## gamma-TeO2, (100) surface plane, 8.6 Å film
GGA-PBEsol results
E_surf: 0.50 J/m^2

## Hf2Se [P6_3/mmc, hexagonal], (10-10) surface plane, 11.8 Å film
HSE results
WF: 4.03 eV

## HfTiSe3Te [P3m1, trigonal]
r2SCAN+SOC results
remark: doubtful
electronic DOS in a window of about ±0.4 eV centered on the Fermi energy: 0.356 states/eV per atom

## Nb2V2C3 [C2/m, monoclinic], (001) surface plane, 14.9 Å film
GGA-PBEsol results
E_surf: 2.55 J/m^2

## K2VBr6 [Fm-3m, cubic]
GGA-PBEsol results
elastic stiffness constant C44: 9.56 GPa
maximum atom-resolved spin moment: 1.065 μ_B
ν_VRH: 0.328
polycrystalline longitudinal sound velocity: 2.486 km s⁻¹
transverse acoustic velocity vT in polycrystalline form: 1.258 km s⁻¹
Debye temperature (elastic): 136.4 K

## In5PAsSb3 [Imm2, orthorhombic], (010) surface plane, 4.5 Å film
r²SCAN results
E_surf: 0.41 J/m^2

## Y3Rh2AuIn3 [P31m], neutral In-on-Rh antisite, 27-atom cell, from the pure elements
HSE results
remark: doubtful: it includes the strain energy of another functional's geometry
E_form: 0.77 eV

## Sr2Pd3CuZn4 [P-4m2]
BEEF-vdW results
formation energy from the elements: -0.48 eV per atom

## GaBN2 [P3m1, trigonal], (11-20) surface plane, 4.3 Å film
GGA-PBEsol results
E_vac − E_CBM: 3.76 eV

## ZrMoGe [Pnma, orthorhombic], (001) surface plane, 12.4 Å film
r²SCAN results
E_surf: 2.29 J/m^2

## WFeIr2 [I4/mmm, tetragonal], (100) surface plane, 7.7 Å film
mBEEF results
electronic DOS in a window of about ±0.2 eV centered on the Fermi energy: 1.000 states/eV per atom
spin polarization near EF: -10.75 %
maximum atom-resolved spin moment: 2.972 μ_B

## SrCa2Au [P4/mmm, tetragonal], neutral Sr vacancy, 32-atom cell, from the pure elements
r²SCAN results
E_form: 0.50 eV

## CsLaTeS [P1]
GGA-PBEsol results
remark: doubtful
electron effective mass: 0.57 m₀

## Ba4Au3Zn [Pmm2, orthorhombic], neutral Au antisite on the Zn site, 32-atom cell, from the pure elements
HSE results
remark: doubtful: it includes the strain energy of another functional's geometry
E_form: -1.06 eV

## PdAl2 [Fm-3m, cubic], substitutional Pb impurity at the Al site, 12.5% Pb
r²SCAN results
remark: doubtful
electronic DOS in a window of about ±0.4 eV centered on the Fermi energy: 0.371 states/eV per atom

## Mn [P6_3/mmc, hexagonal], neutral native Mn interstitial, 36-atom cell
N12 results
electronic DOS in a window of about ±0.4 eV centered on the Fermi energy: 1.351 states/eV per atom